Computed values

orthorhombic PbSi₂Ge₃ (C222₁)
functional: DFT (PBEsol)
formation energy: 0.1 eV per atom

hexagonal ScHf₃Zr₂ (P6̄2m), neutral zirconium on the scandium site, 48-site supercell, all Δμ = 0 relative to the elemental phases
functional: MS-PBEl
remark: doubtful: it includes the strain energy of another functional's geometry
defect formation enthalpy ΔHf: 0.1 eV

tetragonal Zr₂Ni₂Sn (100) surface (P4₂/mnm), 10.5-Å-thick slab
functional: hybrid DFT (HSE06)
work function Φ: 3.5 eV

TiAg2Cu3Al4 (Cm), (010) surface, 6.2 Å film
functional: r²SCAN+D3(BJ)-ATM
surface energy γ: 1.4 J m⁻²

CaZnGe (P63/mmc), (11-20) surface, 8.5 Å film
functional: DFT (r2SCAN)
conduction band minimum below the vacuum level: 3.3 eV

rhombohedral Nb₃N₂ (R3̄c), neutral nitrogen vacancy, supercell of 40 atoms, under niobium-rich conditions
functional: DFT (PBEsol)
defect formation enthalpy ΔHf: -0.1 eV

orthorhombic SrGa₂Al (001) surface (Pnma), 17.2-Å-thick slab
functional: TASK
near-Fermi-level density of states (DOS, window half-width ≈ 0.2 eV): 0.228 states/eV per atom

monoclinic Pb₃GeSn₈S₈Te₂Se₂ (Cm)
functional: hybrid DFT (HSE06)
theoretical bandgap: 1.3 eV